Simulation summary

1. Al2In2BiAsSb2 [Fmm2]: DFT-LDA formation enthalpy -0.1 eV atom⁻¹
2. CsHI2 [No. 140]: r²SCAN electron effective mass 0.67 m0